Computed values

When YHfRu₂ (P4/mmm) is calculated with GGA-PBEsol, the density of states within about 0.2 eV of the Fermi energy is 0.419 states/eV per atom and the mean carrier speed at the Fermi energy is 6.748 10⁵ m/s.

When AuAlTeSe (P4/nmm) (-1.5% biaxial strain in the (001) plane, other dimensions held) is calculated with rev-vdW-DF2, the average nearest-neighbour interatomic distance is 2.607 Å, the shortest Au–neighbor distance in the first coordination shell is 2.665 Å and the longest Au bond length in the first coordination shell is 2.665 Å.

We ran r²SCAN on szomolnokite (H₂FeSO₅) (+2.25% [100]/[010] shear strain) (remark: not the ground state) and found that its magnetic moment is 0.44 μB per atom.

We ran WC on calcium titanium trioxide (R3m) and found that its calculated E_g is 2.38 eV. In experiments on CaTiO3 (Pnma), the band gap is 3.5 eV (approximate value).

When Mn3Ir2Al3 (P-6m2) is calculated with GGA-PBEsol (remark: doubtful: it includes the strain energy of another functional's geometry), the formation energy from the elements is -0.26 eV per atom.

When ordered In₀.₅Al₀.₅N (P3m1) is calculated with r²SCAN (remark: doubtful: it includes the strain energy of another functional's geometry), the ΔE relative to Pmn21 is 53.15 meV/atom.

When Zn3PAs (Cmme) (at 16 GPa) is calculated with LDA, the density of states within about 0.4 eV of the Fermi energy is 0.171 states/eV per atom.

We ran GGA-PBEsol on TiSi₂O₆ (C2) ((100)-plane biaxial strain: +2%) (remark: without LO-TO splitting) and found that its highest-frequency Γ mode without LO–TO splitting is 1111 cm-1.